Simulation summary

At the PBEsol+SOC level, the (10-10) surface of MnNiSe2 [P-3m1] (9.4 Å film) shows a total magnetic moment per atom of 0.78 μB/atom. At the GGA-PBEsol level, the Hg_Al defect in cubic Cd₄Al₆O₁₂Te [I4̄3m] (1 in every 12 substituted) shows a ΔE_sub of 9.04 eV. At the HSE06 level, the V_Ti⁰ defect in tetragonal Zr₂TiSn [P4/mmm] (periodic cell with 32 atoms) shows an average DOS within approximately ±0.4 eV of the Fermi level of 0.896 states/eV per atom. According to r²SCAN, the (001) surface plane of tetragonal CaCoF₄ [I4₁/a] (d_slab = 5.5 Å) has an EA of 3.45 eV.